1. AgCaNiSi2 in I-4m2, No. 119: DFT (LDA) density of states within about 0.2 eV of the Fermi level 0.512 states/eV per atom
2. Mg3Ni2Rh in P4/mmm, No. 123: DFT (PBEsol) density of states within about 0.2 eV of the Fermi level 0.395 states/eV per atom
3. γ-CuTi, (100) biaxial strain, ε = -1.2%: optB88-vdW density of states within about 0.2 eV of the Fermi level 0.616 states/eV per atom, mean Fermi velocity 3.849 10⁵ m/s, energy relative to the unstrained cell 2.344 meV/atom, mean in-plane stress, positive in tension -2.097 GPa
4. CrB-type BV, (100) biaxial strain, ε = +1.2%: r2SCAN+D3(BJ) density of states within about 0.2 eV of the Fermi level 0.295 states/eV per atom, mean Fermi velocity 4.166 10⁵ m/s, energy relative to the unstrained cell 5.317 meV/atom, mean in-plane stress, positive in tension 7.918 GPa
5. body-centered cubic Li, uniaxially strained by +2.4% along [001], zero transverse strain: rev-vdW-DF2 density of states within about 0.2 eV of the Fermi level 0.487 states/eV per atom, mean Fermi velocity 8.311 10⁵ m/s, energy relative to the unstrained cell 0.020 meV/atom, uniaxial stress, positive in tension 0.288 GPa
6. Hf3Pd2Ti in P4mm, No. 99: hybrid DFT (HSE06) density of states within about 0.2 eV of the Fermi level 0.510 states/eV per atom
7. YMnSi in P4/nmm: r2SCAN+SOC density of states within about 0.2 eV of the Fermi level 0.467 states/eV per atom, largest spin moment on one atom 2.588 μB, largest orbital moment on one atom, in size 0.006 μB
8. Ag2As2CaLa in P-3m1, No. 164: hybrid DFT (HSE06) density of states within about 0.2 eV of the Fermi level 0.301 states/eV per atom
9. AlCoFeV in F-43m, No. 216: optB88-vdW+SOC density of states within about 0.2 eV of the Fermi level 0.813 states/eV per atom, largest spin moment on one atom 0.578 μB, largest orbital moment on one atom, in size 0.008 μB
10. TiTaNb2N4 in P4mm: r2SCAN+SOC density of states within about 0.2 eV of the Fermi level 0.431 states/eV per atom
11. Al3Pd2Y in P6/mmm, No. 191: BLYP density of states within about 0.2 eV of the Fermi level 0.457 states/eV per atom
12. AlCuNiZr in P-6m2, No. 187: WC density of states within about 0.2 eV of the Fermi level 0.624 states/eV per atom, energy relative to the F-43m structure 8.99 meV/atom
13. L12 FeNi3, (001) biaxial strain, ε = -1.2%: optB88-vdW density of states within about 0.2 eV of the Fermi level 0.809 states/eV per atom, mean Fermi velocity 2.693 10⁵ m/s, spin polarisation near the Fermi level -62.60 %, largest spin moment on one atom 2.823 μB, energy relative to the unstrained cell 2.770 meV/atom, mean in-plane stress, positive in tension -3.413 GPa [expt.: unstrained Fe0.25Ni0.75 (Pm-3m): ordered moment 3.1 μB (single crystal, for Fe, 300 K, atomically ordered, neutron scattering)]
14. Al6Y2Zr in P6/mmm, No. 191: HISS density of states within about 0.2 eV of the Fermi level 0.256 states/eV per atom
15. Au3Ta in P4/mmm, No. 123: SCAN density of states within about 0.2 eV of the Fermi level 0.483 states/eV per atom, mean Fermi velocity 7.235 10⁵ m/s
16. In5N3P2 in R3m, No. 160: rev-vdW-DF2 density of states within about 0.2 eV of the Fermi level 0.072 states/eV per atom
17. BHf3N2 in Immm, No. 71, (001) biaxial strain, ε = -2.25%: DFT (PBEsol) density of states within about 0.2 eV of the Fermi level 0.256 states/eV per atom, energy relative to the unstrained cell 21.26 meV/atom, mean in-plane stress, positive in tension -12.84 GPa
18. AsTa in Immm, No. 71: optB88-vdW density of states within about 0.2 eV of the Fermi level 0.519 states/eV per atom, mean Fermi velocity 4.840 10⁵ m/s
19. Hf4N in Pm-3m, -2.25% uniaxial strain along [001]: PBEsol+SOC density of states within about 0.2 eV of the Fermi level 0.868 states/eV per atom, energy relative to the unstrained cell 5.567 meV/atom, uniaxial stress, positive in tension -4.606 GPa
20. InSc2Se in R-3m, No. 166: DFT (LDA) density of states within about 0.2 eV of the Fermi level 0.583 states/eV per atom, mean Fermi velocity 3.661 10⁵ m/s
21. GeSi3W4 in C2/m, No. 12: OFR2 density of states within about 0.2 eV of the Fermi level 0.575 states/eV per atom
22. LuO6Sr2W in C2/m, No. 12, +6.75% shear deformation between [100] and [010]: DFT (r2SCAN) density of states within about 0.2 eV of the Fermi level 0.362 states/eV per atom, energy relative to the unstrained cell 10.50 meV/atom, shear stress 4.144 GPa
23. Ag3Zn4 in I4/mmm, No. 139: DFT (LDA) density of states within about 0.2 eV of the Fermi level 0.257 states/eV per atom
24. Cd2Al in P-62m, on the lattice of Ag2Al: DFT (r2SCAN) (remark: doubtful) density of states within about 0.2 eV of the Fermi level 0.416 states/eV per atom
25. Nb3B4 in Immm: optB88-vdW density of states within about 0.2 eV of the Fermi level 0.310 states/eV per atom
26. HfPd5Zn in P4/mmm, No. 123, lattice fixed to that of NbPd5Zn: DFT (PBEsol) density of states within about 0.2 eV of the Fermi level 0.536 states/eV per atom
27. AlGaTi in P4/nmm, No. 129: r2SCAN-L density of states within about 0.2 eV of the Fermi level 0.539 states/eV per atom
28. C2N3Ti5 in P-6m2, No. 187: hybrid DFT (HSE06) density of states within about 0.2 eV of the Fermi level 0.381 states/eV per atom
29. RhTi2 in I4/mmm, No. 139, -3% strain applied along the [001] axis: mBEEF density of states within about 0.2 eV of the Fermi level 0.442 states/eV per atom, mean Fermi velocity 4.121 10⁵ m/s, energy relative to the unstrained cell 10.16 meV/atom, uniaxial stress, positive in tension -6.300 GPa
30. RuAuZn2 in Fm-3m, on the lattice of RuCuZn2: WC density of states within about 0.2 eV of the Fermi level 0.335 states/eV per atom, mean Fermi velocity 6.025 10⁵ m/s
31. SnSi2 in Imma, -2.25% biaxial strain in the (001) plane, other dimensions held: DFT (LDA) density of states within about 0.2 eV of the Fermi level 0.139 states/eV per atom
32. Rh2Ru in P-3m1, No. 164: rev-vdW-DF2 density of states within about 0.2 eV of the Fermi level 1.087 states/eV per atom, mean Fermi velocity 5.428 10⁵ m/s